## W(110) (bare) against a-Si₃N₄ terminated by NH₂ at 4.3 per nm² and NH at 4.3 per nm², initial uptake of bis(tert-butylimido)bis(dimethylamido)molybdenum after the inhibitor acetic acid (100 Pa; a layer with a one-molecule gap in each cell wherever it stays), precursor at 10 Pa
transition-state theory on optB88-vdW//r2SCAN+rVV10 (no better than guessing on published processes) results
remark: r2SCAN+rVV10 missed its lab check on sticking probabilities; first steps on ideal surfaces, not a film's selectivity; one patch of a glass that a learned potential made; the slab has a lower form; this approach missed its lab check on selectivity; uptake on Si3N4 is rough; uptake on W(110) is rough
log10(R_W(110)/R_Si₃N₄) for uptake at 150 °C: -41.5
log10(R_W(110)/R_Si₃N₄) for uptake at 250 °C: -33.6
log10(R_W(110)/R_Si₃N₄) for uptake at 350 °C: -28.2